Simulation summary

Formula, Space group, Functional, Remark, E_f [eV atom⁻¹]
BeCd4Se5, "I-4, no. 82", PET-OMAD-S+D3(BJ) (machine-learned potential), -, -0.53
W2TlInO2Br8, "P-1, no. 2", rev-vdW-DF2, doubtful: it relaxed to a cell whose proportions differ from the given one's by over 8%, -1.14